First-principles data

1. ordered IrSb0.125As2.875 (100) [No. 6]: r²SCAN (remark: may be polar) surface energy 1.26 J/m2
2. ZnNbTi2 (001) [No. 139]: r²SCAN surface energy 1.91 J/m2